Relaxed structures from a DFT study of anatase TiO2 with 3 P for Ti and 1 Li for Ti in 16 formula units; lowest arrangement found, stress-free

They can include metastable forms, forms that only their symmetry keeps from distorting, and reference structures, such as a clean host or a free molecule. Many lattices were held, and may come from another functional. Learned potentials proposed many of the starting structures, and made any amorphous part.

A crystal, started in the anatase structure (1 Li, 32 O, 3 P and 12 Ti atoms), loosely relaxed in PBEsol with the lattice free:
48
Lattice="7.5476 0.0088 0.1185 0.0087 7.4685 0.0263 0.1483 0.0332 9.8972" pbc="T T T"
O 2.937 5.551 0.362
O 3.713 1.884 0.526
O 7.438 2.076 0.984
O 4.081 4.148 1.83
O 4.102 6.948 1.841
P 3.405 5.557 1.879
O 7.555 6.759 2.027
O 7.568 4.202 2.135
P 7.532 2.559 2.454
Li 4.22 2.308 2.581
P 7.189 5.595 2.924
O 1.314 2.21 2.98
O 2.378 5.557 2.999
O 6.229 2.245 3.172
O 5.704 5.519 3.255
O 0.224 5.601 4.24
O 3.926 1.899 4.473
Ti 1.743 1.901 4.979
Ti 2.105 5.661 5.022
Ti 5.569 1.907 5.109
O 3.898 5.68 5.117
Ti 5.633 5.671 5.22
O 7.613 1.897 5.322
O 1.981 3.795 5.424
O 1.949 7.485 5.447
O 5.829 0.039 5.553
O 5.783 3.793 5.568
O 2.201 1.89 6.973
O 1.833 5.644 7.023
O 5.437 1.897 7.111
O 5.901 5.654 7.191
Ti 2.015 3.744 7.347
Ti 1.985 0.067 7.425
Ti 5.777 0.061 7.543
Ti 5.704 3.75 7.468
O 7.62 3.551 7.844
O 3.835 3.961 7.908
O 7.636 0.234 7.968
O 3.848 7.345 8.021
O 1.929 3.459 9.351
O 5.76 0.107 9.535
O 1.901 0.307 9.465
O 5.714 3.707 9.468
O 0.16 5.573 9.572
Ti 7.615 3.789 9.675
Ti 3.782 3.659 9.828
Ti 3.813 0.168 9.902
Ti 7.65 7.329 9.951

A crystal, started in the anatase structure (1 Li, 32 O, 3 P and 12 Ti atoms), loosely relaxed in PBEsol with the lattice free:
48
Lattice="7.6811 0.0288 -0.0134 0.0297 7.5442 -0.0824 -0.0163 -0.1014 9.688" pbc="T T T"
Ti 0.458 3.713 -0.012
P 3.697 4.117 0.303
O 0.032 5.584 0.299
O 0.066 1.902 0.465
O 3.733 5.673 0.483
O 3.768 1.721 0.581
O 3.826 3.804 1.854
O 7.586 0.033 2.026
O 0.252 3.763 1.987
Ti 7.626 5.726 2.118
O 4.123 7.498 2.162
Ti 3.92 1.775 2.4
Ti 7.649 1.916 2.424
Ti 4.11 5.745 2.542
O 5.908 5.461 2.67
O 1.984 1.777 2.888
O 5.791 2.055 2.88
O 1.98 5.876 2.871
O 0.063 5.742 4.295
O 0.069 1.681 4.401
O 4.149 5.696 4.363
P 1.588 5.868 4.366
O 3.849 1.777 4.5
Ti 1.954 1.494 4.729
Ti 5.779 1.801 4.896
O 2.109 4.496 4.911
Ti 5.847 5.612 4.956
O 1.984 7.142 5.139
O 5.883 -0.032 5.289
O 6.015 3.706 5.297
O 1.783 2.561 6.298
P 2.275 4.029 6.479
O 5.567 1.838 6.838
O 3.747 3.992 6.786
O 5.837 5.628 6.839
O 1.474 5.024 7.244
Ti 5.622 3.682 7.267
Ti 5.721 -0.039 7.42
Li 1.865 6.92 7.405
O 7.602 0.102 7.736
O 3.846 7.472 7.664
O 7.207 3.522 8.142
O 4.864 3.649 9.124
O 5.748 7.389 9.247
O 2.296 3.609 9.45
O 1.896 7.336 9.433
Ti 3.744 -0.068 9.552
Ti 0.062 -0.041 9.553

A crystal, started in the anatase structure (1 Li, 32 O, 3 P and 12 Ti atoms), loosely relaxed in PBEsol with the lattice free:
48
Lattice="7.7086 0.0723 -0.0194 0.0724 7.4577 -0.0679 -0.0243 -0.085 9.5727" pbc="T T T"
Ti 3.897 3.62 0.042
Ti 7.249 7.501 -0.041
O 7.489 1.926 0.349
O 0.065 5.645 0.336
O 3.809 5.186 1.305
O 3.689 2.6 1.745
O 7.47 0.1 1.942
O 0.195 3.745 1.925
O 3.972 0.089 2.203
Ti 0.118 5.636 2.303
Ti 7.562 1.99 2.362
P 4.304 5.982 2.495
O 5.816 5.746 2.648
P 3.386 1.491 2.71
O 1.795 5.878 2.818
O 1.854 1.393 2.881
O 5.911 2.114 2.857
O 3.882 5.723 3.98
O 3.779 1.722 4.199
O 7.703 5.439 4.32
O 0.047 2.011 4.451
Ti 1.843 5.572 4.656
Ti 5.842 1.902 4.797
O 5.811 0.073 4.91
Ti 1.802 1.891 4.94
Ti 5.898 5.645 4.862
O 2.113 3.727 5.136
O 5.431 3.813 5.134
O 1.884 7.402 5.22
O 6.085 5.62 6.648
O 5.984 2.03 6.682
O 1.886 5.54 6.744
O 1.909 1.872 6.819
Li 6.076 0.093 6.862
Ti 5.739 3.805 7.111
O 3.954 0.083 7.151
Ti 1.956 7.34 7.168
Ti 1.968 3.735 7.302
O 0.044 3.71 7.638
O 3.874 3.944 7.654
O 0.2 -0.008 7.963
P 4.044 0.325 8.669
O 4.218 1.796 9.019
O 2.732 7.275 9.061
O 2.006 3.608 9.203
O 5.763 3.894 9.214
O 5.405 7.098 9.159
Ti 7.602 3.714 9.49

A crystal, started in the anatase structure (1 Li, 32 O, 3 P and 12 Ti atoms), loosely relaxed in PBEsol with the lattice free:
48
Lattice="7.7102 -0.0281 -0.0222 -0.028 7.5623 -0.0292 -0.0272 -0.0354 9.6798" pbc="T T T"
Li 0.62 3.366 0.108
Ti 3.927 7.479 0.275
O 0.165 1.394 0.5
O 0.217 6.33 0.52
O 3.852 1.612 1.245
O 0.034 3.896 1.866
O 4.211 6.978 1.95
Ti 7.59 1.631 2.415
O 3.665 3.682 2.373
Ti 7.663 5.514 2.392
O 7.307 -0.032 2.638
P 4.209 2.273 2.573
O 5.747 2.271 2.838
Ti 3.831 5.476 2.813
O 1.662 1.798 2.882
O 1.885 5.698 2.917
O 5.75 5.294 3.039
O 3.842 1.751 4.036
O 7.667 5.508 4.464
O 7.576 1.895 4.556
O 3.823 5.659 4.63
Ti 1.76 1.846 4.659
Ti 1.757 5.649 4.823
Ti 5.794 5.567 4.901
Ti 5.796 1.768 4.952
O 1.874 -0.009 5.186
O 1.919 3.715 5.178
O 5.753 7.492 5.252
O 5.699 3.705 5.396
O 1.942 1.848 6.784
O 1.638 5.669 6.786
O 5.756 1.803 6.871
O 6 5.636 6.949
Ti 1.783 3.669 7.089
Ti 2.024 7.509 7.078
Ti 5.974 3.718 7.301
O 3.745 4.244 7.281
O 3.797 7.389 7.303
Ti 5.651 7.467 7.34
O 0.022 3.636 7.749
O 0.066 0.038 7.992
P 3.744 4.193 8.849
O 2.404 3.448 9.066
O 5.133 3.54 9.085
O 2.085 0.114 9.212
O 5.513 0.09 9.209
P 0.524 0.029 9.49
O 3.678 5.517 9.599

A crystal, started in the anatase structure (1 Li, 32 O, 3 P and 12 Ti atoms), loosely relaxed in PBEsol with the lattice free:
48
Lattice="7.7411 -0.0071 -0.0061 -0.0067 7.4588 -0.0492 -0.0075 -0.0625 9.5573" pbc="T T T"
Ti 4.019 3.625 0.033
Ti 7.195 7.423 0.014
O 7.728 5.63 0.339
O 7.485 1.854 0.361
O 3.817 5.226 1.294
O 3.711 2.648 1.767
O 0.305 3.727 1.918
O 7.506 0.012 1.958
O 3.87 0.107 2.214
Ti 7.654 5.565 2.31
Ti 7.578 1.905 2.374
P 3.414 6.042 2.491
P 3.369 1.553 2.725
O 1.889 6.015 2.739
O 5.992 5.385 2.767
O 1.837 1.474 2.906
O 5.941 2.084 2.859
O 3.825 5.697 3.963
O 3.78 1.736 4.211
O 0.1 5.46 4.36
O 0.033 2.007 4.473
Ti 5.882 5.59 4.684
Ti 5.838 1.849 4.818
Ti 1.855 5.561 4.823
O 5.813 -0.001 4.854
Ti 1.776 1.886 4.955
O 5.418 3.772 5.121
O 2.115 3.726 5.169
O 1.877 -0.02 5.316
O 6.141 5.554 6.573
O 6.025 1.993 6.656
Li 6.105 0.001 6.818
O 1.9 5.561 6.759
O 1.931 1.882 6.858
Ti 5.774 3.828 7.066
O 4.006 0.095 7.156
Ti 1.915 7.397 7.218
Ti 1.969 3.729 7.348
O 0.063 3.74 7.624
O 3.91 3.961 7.67
O 0.245 0 7.973
P 4.101 0.325 8.673
O 4.254 1.79 9.045
O 2.702 7.275 9.08
O 2.003 3.626 9.204
O 5.808 3.864 9.234
O 5.372 7.079 9.173
Ti 7.724 3.655 9.499

A crystal, started in the anatase structure (1 Li, 32 O, 3 P and 12 Ti atoms), relaxed in PBEsol with the lattice free:
48
Lattice="7.5971 -0.0139 -0.0327 -0.0143 7.5074 -0.2071 -0.0396 -0.2591 9.9692" pbc="T T T"
Ti 3.863 3.725 -0.088
Ti 3.726 7.388 0.002
O 7.563 5.557 0.244
O 4.008 5.55 0.298
O 3.903 1.822 0.394
P 0.446 1.949 1.433
O 7.315 0.588 1.627
O 7.424 3.33 1.594
O 3.741 3.761 1.879
O 3.737 -0.044 2.085
O 1.788 1.908 2.131
Li 7.516 5.18 2.346
Ti 3.689 1.894 2.412
Ti 3.761 5.568 2.51
O 5.644 5.776 2.781
O 1.885 5.518 2.957
O 5.479 2.143 3.069
O 3.236 1.651 4.195
O 0.055 1.823 4.277
P 6.122 1.814 4.416
O 3.863 5.519 4.436
Ti 5.693 6.042 4.568
O 7.43 5.364 4.673
Ti 1.662 5.422 4.766
O 5.709 0.398 4.867
Ti 1.742 1.692 5.118
O 1.669 7.292 5.322
O 1.822 3.586 5.386
O 5.737 2.89 5.469
O 5.525 6.139 6.671
O 2.08 5.445 6.922
O 1.916 1.705 7.015
Ti 1.812 7.276 7.23
Ti 2.049 3.645 7.337
O 5.752 1.176 7.425
Ti 5.702 2.998 7.398
P 5.239 7.271 7.625
O 3.925 3.474 7.689
O 7.537 3.581 7.666
O 0.138 7.149 7.804
O 3.721 -0.085 8.065
O 5.642 7.046 9.127
O 5.715 3.295 9.327
O 1.994 3.661 9.283
O 1.933 6.991 9.508
Ti -0.009 3.618 9.593
Ti 0.063 7.019 9.654
O 0.466 1.651 9.821

A crystal, started in the anatase structure (1 Li, 32 O, 3 P and 12 Ti atoms), relaxed in r2SCAN+rVV10 with the lattice free:
48
Lattice="7.6002 -0.016 -0.0441 -0.0161 7.4909 -0.1938 -0.0548 -0.2427 9.9053" pbc="T T T"
Ti 3.865 3.716 -0.097
Ti 3.723 7.373 0.001
O 4.027 5.536 0.286
O 7.545 5.542 0.261
O 3.891 1.816 0.382
P 0.449 1.931 1.457
O 7.306 0.584 1.63
O 7.444 3.307 1.602
O 3.712 3.747 1.873
O 3.741 -0.045 2.069
O 1.776 1.87 2.167
Li 7.501 5.165 2.33
Ti 3.694 1.889 2.408
Ti 3.755 5.553 2.495
O 5.639 5.737 2.763
O 1.86 5.519 2.913
O 5.486 2.145 3.028
O 3.278 1.65 4.199
O 0.039 1.859 4.258
P 6.121 1.825 4.372
O 3.842 5.521 4.409
Ti 5.706 6.028 4.548
Ti 1.672 5.427 4.719
O 7.424 5.353 4.653
O 5.728 0.408 4.812
Ti 1.745 1.698 5.062
O 1.833 3.594 5.334
O 1.655 7.291 5.278
O 5.715 2.9 5.408
O 5.498 6.135 6.641
O 2.084 5.451 6.882
O 1.876 1.716 6.965
Ti 1.792 7.276 7.197
Ti 5.687 3.01 7.336
Ti 2.018 3.657 7.285
O 5.756 1.18 7.352
O 3.908 3.467 7.643
O 7.525 3.604 7.606
P 5.219 7.28 7.572
O 0.12 7.125 7.76
O 3.715 -0.045 7.987
O 5.626 7.063 9.065
O 1.973 3.679 9.234
O 5.711 3.281 9.27
O 1.915 6.977 9.446
Ti -0.02 3.624 9.556
Ti 0.033 7.016 9.611
O 0.468 1.652 9.788

A crystal, started in the anatase structure (1 Li, 32 O, 3 P and 12 Ti atoms), relaxed in LDA with the lattice free:
48
Lattice="7.5275 -0.0128 -0.0355 -0.0131 7.4304 -0.1939 -0.0435 -0.2432 9.815" pbc="T T T"
Ti 3.826 3.675 -0.108
Ti 3.689 7.308 -0.014
O 3.969 5.494 0.293
O 7.486 5.509 0.278
O 3.845 1.804 0.364
P 0.435 1.924 1.474
O 7.235 0.568 1.648
O 7.366 3.312 1.61
O 3.695 3.713 1.85
O 3.7 -0.04 2.043
O 1.77 1.87 2.173
Li 7.445 5.143 2.338
Ti 3.668 1.874 2.378
Ti 3.722 5.511 2.453
O 5.591 5.708 2.726
O 1.861 5.479 2.875
O 5.449 2.119 2.984
O 3.282 1.632 4.167
O 0.065 1.829 4.212
P 6.072 1.805 4.337
O 3.809 5.465 4.373
Ti 5.653 5.967 4.504
O 7.372 5.307 4.591
Ti 1.682 5.379 4.681
O 5.676 0.392 4.791
Ti 1.755 1.67 5.02
O 1.655 7.229 5.233
O 1.823 3.556 5.287
O 5.673 2.891 5.367
O 5.485 6.055 6.573
O 2.043 5.405 6.814
O 1.881 1.694 6.912
Ti 1.982 3.622 7.22
Ti 1.774 7.22 7.151
O 5.696 1.189 7.287
Ti 5.639 3.004 7.276
O 7.471 3.57 7.544
P 5.207 7.208 7.5
O 3.869 3.452 7.588
O 0.088 7.101 7.687
O 3.691 -0.08 7.909
O 5.58 7 9.009
O 5.665 3.269 9.195
O 1.952 3.64 9.161
O 1.899 6.928 9.313
Ti -0.003 3.597 9.479
Ti 0.036 6.973 9.532
O 0.458 1.637 9.712
